DFT results

NbCoPd (space group Cmcm) was studied in r²SCAN, where its average volume of niobium atoms by Bader partitioning equals 13.6 Å³, its average volume of cobalt atoms by Bader partitioning equals 13.3 Å³ and its average volume of palladium atoms by Bader partitioning equals 16.4 Å³.

Tl2PuI2Br4 (space group C2/m) was studied in r2SCAN+U, where its average Bader charge of Tl equals 0.73 e, its average Bader charge of Pu equals 2.01 e, its average Bader charge of I equals -0.52 e and its average Bader charge of Br equals -0.61 e.

Within r2SCAN+rVV10, C2H8Ag2ClN5O3S2 (space group P-1) is found to have a formation energy of -0.36 eV per atom.

Within r2SCAN+rVV10, LaCoSi (space group P4/nmm) is found to have an average volume of lanthanum atoms by Bader partitioning of 25.3 Å³, an average volume of cobalt atoms by Bader partitioning of 13.6 Å³ and an average volume of silicon atoms by Bader partitioning of 20.2 Å³.

Within r2SCAN+U, Ba2MnSnO6 (space group Fm-3m) is found to have an average Bader charge of Ba of 1.57 e, an average Bader charge of Mn of 2.03 e, an average Bader charge of Sn of 2.56 e and an average Bader charge of O of -1.29 e.

Fe4CoGe2 (space group R-3m) was studied in r²SCAN, where its Fe 3d projected DOS at the Fermi level (states/eV per Fe atom) equals 0.49, its Co 3d projected DOS at the Fermi level (states/eV per Co atom) equals 0.93, its Ge 4s projected DOS at the Fermi level (states/eV per Ge atom) equals 0.044 and its Ge 4p projected DOS at the Fermi level (states/eV per Ge atom) equals 0.22.

ZrMnSi (space group Pnma) was studied in r²SCAN, where its N(EF) equals 0.24 per eV per atom.

Sr2CuO2F (space group R-3m) was studied in HSE, where its calculated smallest direct band-gap energy Eg,dir equals 4.31 eV and its calculated electronic band gap Eg with SOC included equals 3.81 eV.

Within r²SCAN, Hf2Co2Al (space group Immm) (remark: metallic, and in good metals electrons carry most of the heat) is found to have a B/G of 2.64, a vl of 4.70 km/s, a sound velocity vT (shear mode) of 2.36 km/s, an average sound velocity of 2.64 km/s, a T_Debye of 316 K and a minimum lattice thermal conductivity κ_min of 0.84 W/m-K.

Ba3Sr3PuO8 (space group R-3m) was studied in r²SCAN, where its effective density of states in the valence band at room temperature equals 6.1e+20 cm^-3, its E(VB) − E(VB−1) in the spin channel of the valence-band maximum equals 0.09 eV and its absolute energy difference between the majority- and minority-spin VBMs equals 1.91 eV.

Within r2SCAN + spin-orbit coupling, KCrGeS3 (space group P2_1/m) is found to have a MAE per unit volume of 0.0030 MJ/m³, a magnetic anisotropy energy (MAE) of 0.0026 meV per magnetic atom and a spin contribution to the magnetization of 0.26 T.

Y2Zn3Ge (space group Pmm2) was studied in r²SCAN, where its Y 4d projected DOS at the Fermi level (states/eV per Y atom) equals 1.05, its Zn 3d projected DOS at the Fermi level (states/eV per Zn atom) equals 0.014, its Ge 4s projected DOS at the Fermi level (states/eV per Ge atom) equals 0.009 and its Ge 4p projected DOS at the Fermi level (states/eV per Ge atom) equals 0.12.

Within r²SCAN, Sr2Mg3AlSn4 (space group P-4m2) is found to have a Sr 4d projected DOS at the Fermi level (states/eV per Sr atom) of 0.14, an Al 3p projected DOS at the Fermi level (states/eV per Al atom) of 0.21, a Sn 5s projected DOS at the Fermi level (states/eV per Sn atom) of 0.050 and a Sn 5p projected DOS at the Fermi level (states/eV per Sn atom) of 0.21.

Within r2SCAN+U, Cs3SrNi2F9 (space group P-3m1) is found to have a cell volume per atom of 16.5 Å3/atom.

Within r²SCAN, Tl2Cu2SeS3 (space group C2) is found to have a 400–700 nm absorption cross section per volume of a sphere in water in the small-particle limit of 19 μm²/μm³ and a 700–1350 nm absorption cross section per volume of a sphere in water in the small-particle limit of 7.0 μm²/μm³.

Within HSE, C16H16BClFeO3 (space group P-1) is found to have a calculated smallest direct band-gap energy Eg,dir of 5.02 eV and a calculated electronic band gap Eg with SOC included of 5.01 eV.

Within r²SCAN, ZrVB3 (space group Cmcm) is found to have a ρλ product along the least favorable axis of 27.4 ×10⁻¹⁶ Ω m².

MgAl6O10 (space group Cm) was studied in r²SCAN, where its m*h,a equals 5.0 m_e and its m*h,b equals 5.7 m_e.

Within r2SCAN+rVV10, Cd(SH)I (space group Pmn2_1) is found to have a distance to the convex hull of 6 meV atom⁻¹, an E_coh of 2.57 eV per atom, a ρ of 4.82 g/cm³ and a DFT+SOC formation energy of -0.516 eV per atom.

MgMnBr4 (space group P2/m) was studied in r2SCAN+U+rVV10, where its average Bader charge of Mg equals 1.71 e, its average Bader charge of Mn equals 1.35 e and its average Bader charge of Br equals -0.77 e.

Within HSE, Gd7O12 (space group R-3) is found to have a calculated band gap Eg of 0.00 eV.

Within r²SCAN, CaSc2Ru (space group P4/mmm) is found to have a cell volume per atom of 24.1 Å3/atom.

Within r²SCAN, Nb2FeCo3 (space group P63/mmc) is found to have a calculated band gap Eg of 0.00 eV.

CsS3 (space group P-1) was studied in r2SCAN+rVV10, where its electron effective mass along a direction 13° from [100] equals 1.2 m_e, its electron effective mass along a direction 13° from the reciprocal axis c* equals 2.6 m_e and its electron effective mass at 3° from the normal to the ac plane equals 22 m_e.